compound	system	functional	remark	result
amorphous InGaZnO4 (cooled at 270 K/ps)	Ga atom (bonded to 4 O; 3.38 Å from the defect) at interstitial H (charge -1; as H on metal; nearest metals Zn at 1.7 Å, In at 2.0 Å, Zn at 2.1 Å, Ga at 2.7 Å and Ga at 3.4 Å)	DFT-r2SCAN	such values missed their lab check; a learned potential made the glass; usually not the lowest form at this charge	quadrupole coupling C_Q of ⁷¹Ga 11.7 MHz; field-gradient asymmetry η 0.75
amorphous In-Ga-Zn-O (In:Ga:Zn = 1:1:4)	Ga atom (bonded to 4 O; 3.17 Å from the defect) at interstitial H (charge -1; as a hydroxyl; nearest metals Zn at 2.5 Å, Zn at 2.5 Å, Zn at 2.5 Å, Zn at 2.6 Å and Zn at 3.1 Å)	DFT-r2SCAN	such values missed their lab check; a learned potential made the glass; metals trap two of the electrons, and in HSE06 such forms are almost never as stable as charge +1	quadrupole coupling C_Q of ⁷¹Ga -6.3 MHz; field-gradient asymmetry η 0.22
amorphous In-Ga-Zn-O (In:Ga:Zn = 2:1:1)	Ga atom (bonded to 4 O; 2.71 Å from the defect) at interstitial H (charge +1; as a hydroxyl; nearest metals Zn at 2.4 Å, In at 2.6 Å, Zn at 2.6 Å, Ga at 2.7 Å and In at 2.8 Å)	HSE06 on r2SCAN geometries	such values missed their lab check; a learned potential made the glass; includes a lasting rearrangement of the glass; the sign means little, as η is near 1	quadrupole coupling C_Q of ⁷¹Ga -10.0 MHz
am-Ga2O3	Ga atom (bonded to 5 O; to 4 O without the defect; 3.90 Å from the defect) at an O vacancy (charge 0; the missing O was bonded to 3 Ga; nearest metals Ga at 1.6 Å, Ga at 1.6 Å, Ga at 1.9 Å, Ga at 3.4 Å and Ga at 3.5 Å)	HSE06 on r2SCAN geometries	such values missed their lab check; a learned potential made the glass; the sign means little, as η is near 1	quadrupole coupling C_Q of ⁷¹Ga 21.1 MHz
amorphous In-Ga-Zn oxide (In:Ga:Zn = 4:2:3)	Ga atom (bonded to 5 O; 2.90 Å from the defect) at interstitial H (charge +1; as a hydroxyl; nearest metals Zn at 2.3 Å, Zn at 2.4 Å, In at 2.7 Å, In at 2.8 Å and Ga at 2.9 Å)	LAK on r2SCAN geometries	such values missed their lab check; a learned potential made the glass; the structure isn't a minimum in HSE06; includes a lasting rearrangement of the glass	quadrupole coupling C_Q of ⁷¹Ga 8.7 MHz
amorphous In-Ga-Zn-O (In:Ga:Zn = 4:1:1)	Ga atom (bonded to 4 O; 2.71 Å from the defect) at an O vacancy holding one H (charge -1; as H on metal; the missing O was bonded to 3 In and 1 Ga; nearest metals In at 1.6 Å, In at 1.7 Å, In at 2.5 Å, In at 3.3 Å and In at 3.4 Å)	DFT-r2SCAN	such values missed their lab check; a learned potential made the glass; it may ionize in a larger cell; metals trap two of the electrons, and in HSE06 such forms are almost never as stable as charge +1	quadrupole coupling C_Q of ⁷¹Ga 22.0 MHz; field-gradient asymmetry η 0.30
amorphous In-Ga-Zn-O (In:Ga:Zn = 2:2:1)	Ga atom (bonded to 5 O; 2.70 Å from the defect) at interstitial H (charge -1; as a hydroxyl; nearest metals Zn at 2.3 Å, Zn at 2.4 Å, Ga at 2.7 Å, Zn at 2.7 Å and Ga at 2.7 Å)	LAK on r2SCAN geometries	such values missed their lab check; a learned potential made the glass; the structure isn't a minimum in HSE06; metals trap two of the electrons, and in HSE06 such forms are almost never as stable as charge +1; the sign means little, as η is near 1	quadrupole coupling C_Q of ⁷¹Ga -21.2 MHz
amorphous InGaO_x (In/Ga = 1/1)	Ga atom (bonded to 5 O at 1.85 to 2.18 Å), quenched structure 2, no defects	LAK on r2SCAN geometries	such values missed their lab check; a learned potential made the glass; the sign means little, as η is near 1	quadrupole coupling C_Q of ⁷¹Ga -21.7 MHz